yttrium scandium indium nitride (YSc2InN4) in P2/m, No. 10 was studied in WC, where its E_f equals -1.66 eV per atom. Within TM, the Ti-Au-Zn compound Ti4AuZn in P4/mmm, No. 123 (remark: doubtful: it includes the strain energy of another functional's geometry) is found to have an E_f of -0.25 eV per atom. Within SevenNet-0 (machine-learned potential), Sr4Ni4Sn2Si5Ge in Cm is found to have an E_f of -0.53 eV per atom. Within r2SCAN meta-GGA, Cd4HgS2Se3 in Cm is found to have an E_f of -0.65 eV per atom. Within DFT (PBEsol), CoTeO3 in Pnma, No. 62 (remark: not the ground state) is found to have an E_f of -0.86 eV per atom. MgZnPb4Sn2Se4S4 in Pm was studied in AM05 (remark: doubtful: it includes the strain energy of another functional's geometry), where its E_f equals -0.60 eV per atom. Within HSE06 hybrid DFT, the Mg-Sc-Hf-Fe compound MgScHfFe in P4mm, No. 99 (remark: doubtful: it includes the strain energy of another functional's geometry) is found to have an E_f of 0.15 eV per atom. CsKPb2Br6 in Amm2 was studied in r2SCAN+D3(BJ), where its E_f equals -1.65 eV per atom. the Fe-Ni compound Fe7Ni3 in C2/m, No. 12 was studied in DFT (PBEsol), where its E_f equals 0.04 eV per atom. Within HSE06 hybrid DFT, Y2SnN in P63/mmc (remark: doubtful: it includes the strain energy of another functional's geometry) is found to have an E_f of -1.26 eV per atom. Within RPA@r2SCAN, TiTaNi2Si4 in Pmm2 is found to have an E_f of -0.31 eV per atom. lanthanum palladium platinum silicide (La4PdPt3Si4) in C2, No. 5 was studied in BEEF-vdW (remark: doubtful: it includes the strain energy of another functional's geometry), where its E_f equals -1.07 eV per atom. Mo2VSe5Te in Cm was studied in SevenNet-l3i5 (machine-learned potential) (remark: doubtful: it includes the strain energy of another functional's geometry), where its E_f equals -0.63 eV per atom. Ag2TeSeS in Cm, No. 8 was studied in HSE06 hybrid DFT (remark: doubtful: it includes the strain energy of another functional's geometry), where its E_f equals 0.00 eV per atom. CaNi2Ga2 in I4/mmm was studied in r2SCAN meta-GGA, where its E_f equals -0.39 eV per atom. Mn2FeAs in F-43m was studied in PET-OMat-S (machine-learned potential), where its E_f equals -0.09 eV per atom.